compound & symmetry & system & method & result \\
\hline
tellurium trioxide (TeO$_{3}$) & R$\bar{3}$c & element: Te & a learned potential, harmonic, on a structure that the potential relaxed and DFT didn't & lowest Γ-point optical phonon frequency from a machine-learned potential (negative if imaginary) 235 cm^-1; highest zone-centre mode wavenumber from an ML force field neglecting LO/TO splitting 900 cm^-1; lowest phonon frequency at cell-doubling wavevectors from a machine-learning potential (negative if imaginary) 98 cm^-1; largest imaginary phonon frequency from a machine-learning potential (given as negative, 0 if none) 0 cm^-1; maximum phonon frequency (machine-learning potential) 943 cm^-1; ⟨ω$_{ph}$⟩ (ML potential) 443 cm^-1 \\
GaSi$_{2}$N$_{2}$ & P$\bar{3}$m1 & wavelength: 633, thickness: 10 & PBEsol & lowest of the three principal plasma energies 0.44 eV; optical transmission window width above the lowest-energy plasmon 1.13 eV; 633 nm reflectivity 67 %; −Re(ε)/Im(ε) at a wavelength of 633 nm 1.14; CIE L* 82; CIELAB red–green component -7 \\
ordered CsSnBr$_{0.5}$Cl$_{2.5}$ & P2$_{1}$/c & gap: HSE06, wavelength: 589, thickness: 500 & an independent-particle absorption spectrum (r2SCAN+rVV10, shifted to HSE06's gap) & calculated absorption onset relative to the band gap 0.00 eV; refractive index n (λ = 589 nm) 2.02; birefringence at 589 nm 0.282 \\
Hg$_{2}$LiAsI$_{2}$ & I$\bar{4}$2d & - & r2SCAN+rVV10 & net spin moment 0.00 μ_B/atom \\
Zr2TcAg & Fm-3m & - & isotropic Eliashberg theory in PBEsol & superconducting critical temperature T$_{c}$ from the isotropic Eliashberg equations 1.0 K \\
Ga$_{2}$CuSi$_{2}$As$_{5}$ & C2 & - & HSE06 & mean atomic volume 21.5 Å3/atom \\
RhSn & P21/c & - & r2SCAN & majority-minus-minority spin polarisation of the current 0.0 %; lowest intraband plasma frequency over all polarization directions 2.00 eV; maximum directional plasma frequency ω$_{p}$,max 2.50 eV; resistivity–mean free path product 39.5 10⁻¹⁶ Ω m²; ρ × λ (best axis) 30.5 10⁻¹⁶ Ω m²; ρ$_{0λ}$ along the worst transport axis 49.2 10⁻¹⁶ Ω m² \\
Zr$_{5}$Si$_{3}$S & P6$_{3}$/mcm & - & PBEsol & ΔE$_{f}$ -1.14 eV/atom \\
AuCs$_{2}$ & Fm$\bar{3}$m & - & r2SCAN & lowest of the three principal plasma energies 2.05 eV; total solar absorptance of a smooth, flat surface 64 %; −Re(ε)/Im(ε) at a wavelength of 633 nm 1.53; 633 nm reflectivity 57 %; luminous transmittance in daylight (10 nm film) 94 % \\
RbCO$_{2}$N$_{6}$ & P$\bar{1}$ & - & the Bethe-Salpeter equation (on r2SCAN's bands) & total oscillator strength of the first bright excitonic transition 0.43 per nm³; ΔE$_{ST}$ 654.7 meV; lowest bright exciton oscillator strength for optimally polarised light 1.3 per nm³; BSE binding energy of the lowest singlet exciton 2.278 eV; energy of the first bright exciton relative to the lowest singlet exciton 371 meV; energy difference ΔE between the first non-dark singlet state and the lowest singlet state 0.000 meV \\
EuNaCl$_{4}$ & P$\bar{1}$ & - & LDA & 1/α at 30.4 nm (TDDFT) 51.3 nm; 1/α at 58.4 nm (TDDFT) 14.0 nm; TDDFT reflectance at 30.4 nm 0.41 %; TDDFT reflectance at 58.4 nm 5.0 %; ratio of the absorption depth at 30.4 nm to that at 58.4 nm 3.7 \\
silver tetrachloroaluminate (AgAlCl$_{4}$) & Pmn2$_{1}$ & - & r2SCAN & net spin moment 0.00 μ_B/atom \\